Relaxed structures from a DFT study of Mg on Al's site at the Al core of the 30° Shockley partial in AlAs (F-43m)

They can include metastable forms and reference structures, such as a clean host or a free molecule. Learned potentials proposed many of the starting structures, and made any amorphous part.

The defect in the dipole's cell (Al287As288Mg, charge -1), relaxed in r2SCAN:
576
Lattice="21.4726 -19.6914 0.9582 20.3661 19.6914 -0.876 0 0 16.0645" pbc="T T T"
As 12.512 9.411 -0.377
Al 14.848 10.22 -0.257
Al 28.774 10.256 -0.307
As 17.217 6.139 -0.207
As 24.189 6.137 -0.166
Al 19.538 6.953 -0.17
Al 26.497 6.964 -0.222
As 19.516 9.412 -0.188
As 26.469 9.415 -0.229
Al 21.836 10.232 -0.179
As 14.874 12.687 -0.235
Al 17.207 13.505 -0.158
Al 24.161 13.516 -0.173
As 21.948 2.859 -0.086
Al 24.252 3.682 -0.106
As 21.842 12.69 -0.147
As 17.266 15.968 -0.072
As 24.194 15.972 -0.097
Al 15.184 0.398 0.025
Al 22.079 0.403 0.041
Al 19.605 16.803 -0.045
As 12.924 -0.441 0.059
Al 26.906 -2.876 0.242
Al 12.979 -2.896 0.256
As 29.343 -6.958 0.388
As 31.705 -3.599 0.394
Al 10.744 -6.25 0.463
Al 31.67 -6.093 0.481
As 10.738 -3.842 0.469
As 8.408 -7 0.602
Al 6.141 -2.871 0.73
Al 34.098 -2.884 0.778
As 6.215 -0.409 0.911
Al 3.96 0.426 0.962
As 34.439 -0.478 1.077
As 41.254 -0.424 1.068
Al 38.969 0.412 1.118
Mg 32.21 0.623 1.189
As 4.238 2.882 1.207
Al 6.609 3.662 1.289
Al 34.571 3.793 1.431
As 6.656 6.135 1.378
As 34.61 6.229 1.493
Al 9.003 6.92 1.547
As 32.279 3.082 1.642
Al 11.344 10.25 1.609
As 11.431 2.806 1.655
As 13.705 6.129 1.705
Al 29.956 7.019 1.666
As 29.942 9.458 1.684
Al 13.749 3.661 1.777
Al 27.704 3.703 1.831
As 20.709 6.136 1.845
As 27.662 6.157 1.782
Al 16.033 6.946 1.788
Al 23.022 6.955 1.839
As 16.022 9.41 1.764
As 22.995 9.41 1.825
Al 18.349 10.226 1.818
Al 25.309 10.231 1.788
As 18.366 12.688 1.849
As 25.304 12.681 1.819
As 18.461 2.862 1.889
As 25.415 2.86 1.91
Al 20.772 3.679 1.908
Al 20.692 13.511 1.87
Al 23.069 16.809 1.934
As 9.537 -0.6 2.023
Al 11.717 0.369 2.03
Al 18.612 0.407 2.04
Al 25.562 0.405 2.04
As 20.742 15.97 1.952
As 16.322 -0.417 2.065
As 23.262 -0.421 2.058
As 30.123 -0.434 2.084
As 18.76 -16.816 2.19
Al 21.079 -15.986 2.162
As 21.145 -13.525 2.24
Al 21.142 -6.145 2.249
As 21.083 -3.689 2.181
Al 16.431 -2.872 2.193
Al 23.397 -2.877 2.191
Al 16.55 -12.667 2.291
Al 23.471 -12.709 2.254
As 16.542 -10.219 2.322
As 23.49 -10.247 2.281
Al 18.854 -9.41 2.279
Al 25.819 -9.441 2.329
As 18.828 -6.957 2.262
As 25.807 -6.979 2.301
Al 14.183 -6.156 2.331
As 14.138 -3.704 2.271
As 28.094 -3.711 2.285
Al 30.41 -2.849 2.328
Al 11.901 -9.447 2.449
Al 28.134 -6.168 2.373
As 30.494 -10.287 2.467
As 11.89 -7.012 2.472
As 32.834 -6.957 2.52
Al 9.565 -2.964 2.456
Al 7.248 -6.187 2.626
Al 35.18 -6.182 2.727
As 7.256 -3.75 2.698
As 35.233 -3.718 2.811
Al 37.583 -2.889 2.899
Al 7.522 0.383 2.904
As 2.828 -0.419 2.965
Al 0.548 0.419 3.019
As 37.777 -0.425 3.107
Al 35.498 0.441 3.107
As 7.806 2.829 3.298
As 35.67 2.891 3.409
Al 33.439 7.004 3.522
Al 10.184 3.58 3.599
Al 31.1 3.807 3.635
As 10.179 6.073 3.584
As 12.513 9.411 3.641
As 31.111 6.239 3.671
Al 12.508 6.929 3.69
Al 28.779 10.26 3.705
As 14.954 2.853 3.821
As 17.215 6.134 3.811
As 24.19 6.139 3.847
Al 19.537 6.95 3.847
Al 26.496 6.971 3.793
As 19.517 9.409 3.829
As 26.472 9.421 3.787
Al 14.847 10.223 3.762
Al 21.838 10.23 3.837
As 14.871 12.692 3.787
Al 24.168 13.516 3.843
As 21.945 2.858 3.928
As 28.851 2.89 3.852
Al 17.274 3.674 3.879
Al 24.246 3.684 3.908
As 21.848 12.689 3.868
Al 17.205 13.507 3.858
As 17.26 15.97 3.943
As 24.21 15.974 3.918
Al 22.084 0.403 4.046
Al 28.968 0.44 4.013
Al 19.597 16.803 3.971
As 12.837 -0.435 4.101
As 19.79 -0.418 4.054
As 26.697 -0.426 4.09
Al 15.127 0.398 4.051
As 22.22 -16.81 4.163
Al 17.62 -15.981 4.211
Al 24.559 -15.988 4.179
As 17.604 -3.694 4.203
As 24.577 -3.698 4.222
Al 19.906 -2.873 4.177
As 17.675 -13.52 4.288
As 24.627 -13.525 4.264
Al 19.993 -12.7 4.256
Al 26.967 -12.723 4.334
As 20.005 -10.241 4.285
Al 15.375 -9.419 4.341
Al 22.326 -9.427 4.286
As 15.352 -6.97 4.33
As 22.308 -6.967 4.266
Al 24.631 -6.159 4.295
Al 17.659 -6.147 4.27
Al 12.963 -2.887 4.274
Al 26.898 -2.881 4.258
As 13.068 -10.251 4.434
As 26.993 -10.253 4.35
As 29.335 -6.965 4.407
As 31.674 -3.621 4.403
Al 29.329 -9.445 4.455
Al 10.719 -6.179 4.48
Al 31.664 -6.114 4.499
As 10.684 -3.736 4.487
As 8.405 -6.991 4.615
Al 6.167 -2.883 4.743
Al 34.037 -2.891 4.801
As 6.316 -0.422 4.895
Al 4.032 0.416 4.963
As 34.297 -0.418 5.113
As 41.205 -0.422 5.085
Al 38.916 0.418 5.137
As 4.254 2.876 5.219
Al 6.618 3.665 5.296
As 6.66 6.136 5.389
Al 34.593 3.765 5.456
As 34.59 6.203 5.517
Al 32.228 0.668 5.6
Al 9.007 6.919 5.563
Al 11.345 10.251 5.627
As 11.414 2.801 5.674
As 32.259 3.047 5.661
As 13.701 6.122 5.723
Al 29.945 7.027 5.688
As 29.939 9.463 5.699
Al 13.742 3.651 5.797
As 27.654 6.162 5.799
Al 16.03 6.941 5.804
As 16.022 9.406 5.778
As 22.996 9.407 5.842
Al 18.35 10.224 5.833
Al 25.309 10.228 5.806
As 25.304 12.678 5.838
As 18.465 2.861 5.906
As 25.401 2.862 5.926
Al 20.776 3.677 5.927
Al 27.686 3.712 5.853
As 20.711 6.134 5.862
Al 23.024 6.953 5.856
As 18.369 12.686 5.861
Al 20.695 13.51 5.883
Al 23.072 16.811 5.943
Al 18.622 0.406 6.045
As 20.747 15.97 5.96
As 16.334 -0.42 6.057
As 23.229 -0.427 6.078
As 30.159 -0.418 6.071
Al 11.646 0.367 6.099
Al 25.515 0.407 6.064
As 18.744 -16.813 6.209
Al 21.07 -15.984 6.179
As 21.076 -3.695 6.2
Al 16.432 -2.875 6.202
Al 23.388 -2.881 6.21
As 21.141 -13.524 6.258
Al 16.537 -12.682 6.311
Al 23.468 -12.705 6.271
As 16.532 -10.232 6.341
As 23.491 -10.242 6.298
Al 18.847 -9.418 6.297
Al 25.822 -9.435 6.347
As 18.821 -6.964 6.281
As 25.814 -6.969 6.319
Al 14.184 -6.159 6.341
Al 21.136 -6.151 6.267
As 14.139 -3.709 6.276
As 28.106 -3.684 6.306
Al 28.143 -6.155 6.392
Al 30.442 -2.874 6.369
As 30.496 -10.288 6.485
Al 11.899 -9.449 6.45
As 11.89 -7.014 6.456
As 32.834 -6.956 6.539
Al 7.248 -6.192 6.646
Al 9.562 -2.973 6.559
Al 35.174 -6.16 6.74
As 7.25 -3.755 6.729
As 35.212 -3.684 6.829
Al 37.574 -2.887 6.912
As 9.59 -0.592 6.9
As 2.84 -0.415 6.947
Al 0.557 0.419 7.005
Al 7.426 0.403 6.968
As 37.72 -0.42 7.121
Al 35.431 0.447 7.229
As 7.788 2.842 7.318
As 35.655 2.895 7.456
Al 10.176 3.577 7.623
As 10.177 6.071 7.603
Al 33.432 7.007 7.55
Al 31.084 3.797 7.711
As 31.107 6.231 7.675
Al 12.506 6.929 7.707
As 12.513 9.411 7.657
Al 28.774 10.255 7.722
As 14.963 2.852 7.837
As 17.218 6.136 7.825
Al 26.494 6.964 7.818
As 19.518 9.41 7.844
As 26.469 9.415 7.806
Al 14.847 10.226 7.772
As 14.873 12.695 7.79
As 21.947 2.857 7.95
As 28.834 2.89 7.861
Al 17.277 3.677 7.894
Al 24.25 3.682 7.935
As 24.188 6.137 7.868
Al 19.539 6.951 7.862
Al 21.838 10.23 7.853
As 21.845 12.688 7.884
Al 17.209 13.507 7.868
Al 24.163 13.515 7.858
As 17.268 15.97 7.947
As 24.197 15.971 7.933
Al 28.955 0.447 8.04
Al 19.605 16.805 7.979
As 12.926 -0.442 8.091
As 19.777 -0.418 8.078
As 26.686 -0.424 8.076
Al 15.186 0.398 8.058
Al 22.075 0.401 8.076
As 22.223 -16.811 8.172
Al 17.61 -15.981 8.235
Al 24.563 -15.988 8.188
As 17.596 -3.692 8.221
As 24.575 -3.698 8.237
Al 19.901 -2.873 8.196
As 17.668 -13.522 8.307
As 24.629 -13.525 8.276
Al 19.988 -12.702 8.273
Al 26.97 -12.727 8.349
As 20.003 -10.243 8.301
Al 22.325 -9.428 8.303
As 15.345 -6.968 8.347
As 22.308 -6.968 8.282
Al 24.63 -6.158 8.312
Al 17.653 -6.146 8.288
Al 12.98 -2.897 8.288
Al 26.894 -2.876 8.282
As 26.995 -10.255 8.366
Al 15.369 -9.419 8.359
As 29.337 -6.962 8.424
As 31.688 -3.617 8.437
As 13.058 -10.242 8.45
Al 29.33 -9.443 8.47
Al 10.744 -6.252 8.495
Al 31.667 -6.108 8.519
As 10.738 -3.843 8.502
As 8.408 -7.001 8.632
Al 6.143 -2.87 8.761
Al 34.044 -2.826 8.842
As 6.219 -0.409 8.94
Al 3.965 0.427 8.987
As 41.234 -0.421 9.079
Al 38.943 0.415 9.124
As 34.178 -0.367 9.194
As 4.242 2.882 9.237
Al 6.612 3.664 9.32
As 6.658 6.136 9.41
Al 34.541 3.76 9.5
As 34.587 6.202 9.538
Al 9.005 6.921 9.579
Al 11.346 10.253 9.643
As 11.432 2.806 9.687
As 32.232 3.027 9.679
As 13.706 6.129 9.738
Al 29.949 7.025 9.704
As 29.94 9.462 9.712
Al 13.75 3.661 9.809
As 27.661 6.152 9.819
Al 16.034 6.946 9.818
As 16.023 9.409 9.789
Al 18.35 10.226 9.848
Al 25.309 10.231 9.823
As 18.463 2.861 9.923
As 25.418 2.86 9.95
Al 20.774 3.678 9.945
Al 27.712 3.696 9.899
As 20.709 6.135 9.879
Al 23.023 6.954 9.875
As 22.995 9.41 9.859
As 18.368 12.688 9.876
As 25.304 12.681 9.853
Al 20.694 13.512 9.899
As 30.072 -0.434 10.027
As 20.744 15.971 9.976
Al 23.07 16.809 9.961
As 9.538 -0.6 10.056
As 16.323 -0.417 10.099
As 23.255 -0.423 10.095
Al 11.718 0.369 10.062
Al 18.613 0.407 10.075
Al 25.552 0.405 10.088
As 18.75 -16.816 10.22
Al 21.073 -15.985 10.19
As 21.08 -3.692 10.215
Al 16.431 -2.872 10.226
Al 23.393 -2.878 10.228
As 21.141 -13.525 10.271
Al 16.531 -12.683 10.331
Al 23.469 -12.708 10.286
As 23.49 -10.246 10.313
Al 18.847 -9.418 10.312
As 18.824 -6.963 10.295
As 25.809 -6.975 10.334
Al 21.138 -6.149 10.283
As 14.138 -3.705 10.304
As 28.092 -3.698 10.323
Al 32.204 0.676 10.345
As 16.533 -10.231 10.356
Al 25.82 -9.438 10.362
Al 14.182 -6.156 10.364
Al 28.137 -6.159 10.409
Al 30.411 -2.846 10.371
As 30.496 -10.284 10.501
Al 11.9 -9.448 10.483
As 11.89 -7.013 10.504
Al 9.565 -2.963 10.488
As 32.839 -6.953 10.555
Al 7.248 -6.186 10.656
Al 35.183 -6.165 10.748
As 7.255 -3.749 10.73
As 35.241 -3.699 10.825
Al 37.598 -2.888 10.923
Al 7.521 0.383 10.936
As 2.831 -0.418 10.984
Al 0.554 0.421 11.028
As 37.808 -0.431 11.115
Al 35.515 0.383 11.19
As 7.806 2.829 11.331
As 35.665 2.858 11.456
Al 10.183 3.58 11.631
As 10.18 6.073 11.616
Al 33.436 7.01 11.569
Al 31.144 3.837 11.732
As 31.106 6.265 11.701
Al 12.508 6.929 11.722
As 12.514 9.411 11.673
Al 28.777 10.265 11.735
As 17.215 6.136 11.842
Al 26.498 6.967 11.832
As 26.472 9.42 11.82
Al 14.849 10.221 11.786
As 14.875 12.687 11.803
As 14.954 2.854 11.854
As 28.894 2.868 11.89
Al 17.273 3.675 11.911
Al 24.253 3.683 11.949
As 24.191 6.139 11.882
Al 19.536 6.952 11.879
As 19.516 9.412 11.861
Al 21.837 10.233 11.87
As 21.846 12.692 11.9
Al 17.209 13.505 11.886
Al 24.166 13.519 11.875
As 24.206 15.977 11.95
As 21.95 2.859 11.964
As 17.27 15.966 11.967
Al 19.604 16.803 11.997
As 12.836 -0.434 12.134
As 19.793 -0.417 12.09
As 26.711 -0.42 12.121
Al 15.127 0.399 12.084
Al 22.087 0.404 12.087
Al 29.011 0.398 12.084
As 22.222 -16.808 12.187
Al 17.604 -15.987 12.244
Al 24.56 -15.986 12.207
As 17.604 -3.693 12.236
Al 19.907 -2.872 12.211
As 17.671 -13.525 12.321
As 24.63 -13.522 12.294
Al 19.989 -12.703 12.288
As 20.004 -10.242 12.317
Al 22.326 -9.426 12.318
As 22.309 -6.967 12.299
Al 24.632 -6.156 12.329
Al 17.659 -6.146 12.303
As 24.579 -3.697 12.256
Al 12.963 -2.886 12.307
Al 26.898 -2.872 12.302
Al 26.97 -12.719 12.365
As 26.997 -10.248 12.382
Al 15.376 -9.416 12.375
As 15.353 -6.967 12.362
As 29.345 -6.953 12.438
As 31.705 -3.59 12.434
As 13.071 -10.245 12.468
Al 29.333 -9.435 12.486
Al 10.718 -6.177 12.511
Al 31.673 -6.087 12.529
As 10.684 -3.734 12.519
As 8.403 -6.987 12.646
Al 6.165 -2.883 12.776
Al 34.091 -2.86 12.839
As 6.312 -0.421 12.926
Al 32.299 0.681 12.947
Al 4.026 0.417 12.992
As 41.246 -0.424 13.099
Al 38.969 0.42 13.139
As 34.442 -0.446 13.236
As 4.251 2.877 13.249
Al 6.617 3.665 13.328
As 6.66 6.137 13.42
Al 34.581 3.76 13.496
As 34.602 6.204 13.551
Al 9.006 6.92 13.594
As 11.413 2.801 13.707
As 32.288 3.014 13.714
Al 29.942 7.045 13.716
As 29.937 9.478 13.73
Al 11.344 10.255 13.657
Al 13.741 3.651 13.829
As 13.7 6.122 13.755
As 27.661 6.15 13.831
Al 16.029 6.943 13.835
As 16.02 9.408 13.808
Al 25.309 10.23 13.837
As 18.464 2.863 13.938
Al 27.72 3.692 13.886
As 20.71 6.136 13.894
Al 23.024 6.955 13.889
As 22.995 9.41 13.874
Al 18.348 10.226 13.865
As 18.366 12.688 13.895
As 25.302 12.68 13.871
Al 20.692 13.513 13.916
As 25.42 2.862 13.961
Al 20.775 3.679 13.958
As 20.743 15.973 13.994
Al 23.069 16.812 13.977
As 16.334 -0.418 14.09
As 23.245 -0.423 14.114
As 30.316 -0.348 14.107
Al 11.643 0.367 14.131
Al 18.621 0.408 14.078
Al 25.537 0.407 14.099
As 18.754 -16.81 14.232
Al 21.075 -15.982 14.205
As 21.079 -3.691 14.233
Al 16.432 -2.873 14.235
Al 23.391 -2.878 14.243
As 21.146 -13.521 14.286
Al 16.541 -12.678 14.344
Al 23.472 -12.701 14.302
As 23.496 -10.238 14.329
Al 18.85 -9.415 14.329
As 18.825 -6.96 14.313
As 25.824 -6.962 14.35
Al 21.139 -6.148 14.299
As 14.14 -3.706 14.308
As 28.132 -3.667 14.334
As 16.538 -10.227 14.374
Al 25.826 -9.428 14.379
Al 14.185 -6.156 14.373
Al 28.153 -6.137 14.422
Al 30.463 -2.801 14.383
As 30.496 -10.286 14.515
Al 11.899 -9.442 14.482
As 11.89 -7.008 14.487
As 32.836 -6.951 14.568
Al 9.56 -2.972 14.592
Al 7.247 -6.191 14.68
Al 35.187 -6.186 14.765
As 7.248 -3.754 14.762
As 35.251 -3.731 14.841
Al 37.599 -2.89 14.943
As 9.586 -0.591 14.931
As 2.842 -0.414 14.982
Al 0.559 0.42 15.042
Al 7.42 0.403 15.001
As 37.864 -0.436 15.14
Al 35.599 0.415 15.225
As 7.785 2.842 15.35
As 35.689 2.882 15.476
As 10.175 6.071 15.634
Al 33.437 7.019 15.572
Al 10.174 3.576 15.655
Al 31.13 3.824 15.73
As 31.11 6.256 15.694
Al 12.504 6.929 15.738
As 14.962 2.853 15.868
As 28.876 2.882 15.901
Al 17.275 3.679 15.925
As 19.78 -0.415 16.11
As 26.728 -0.421 16.107
Al 29.02 0.422 16.079
As 22.222 -16.809 16.203
Al 24.562 -15.988 16.22
Al 19.903 -2.87 16.227
Al 17.624 -15.978 16.263
As 17.683 -13.518 16.336
As 24.63 -13.524 16.307
Al 19.998 -12.698 16.304
As 20.01 -10.238 16.333
Al 22.33 -9.424 16.334
As 22.313 -6.964 16.313
Al 24.635 -6.154 16.342
Al 17.656 -6.142 16.319
As 17.598 -3.688 16.253
As 24.584 -3.694 16.267
Al 26.971 -12.725 16.38
As 26.997 -10.253 16.397
Al 15.373 -9.412 16.389
As 15.348 -6.962 16.379
As 13.062 -10.23 16.48
Al 29.332 -9.439 16.5
